Simulation summary

Ba₄SrTa₄O₁₅ (P3̄m1); HSE06 hybrid DFT; crystallographic density D_x 7.812 g/cm3; average distance from each atom to its closest neighbor 2.086 Å; length of lattice vector a 5.760 Å; length of lattice vector c 11.84 Å; average distance from Ba to its 9 nearest neighbors 2.844 Å; average distance from Sr to its 9 nearest neighbors 2.806 Å